Computed values

Cu₂TaS₄ [I4̄2m] was studied in r2SCAN+rVV10, where its largest atomic moment equals 0.15 μB, its magnetisation equals 0.00 T, its size of the spin polarisation at Fermi level equals 0.0 % and its lead of parallel spins over the best other order equals -3 meV per magnetic atom.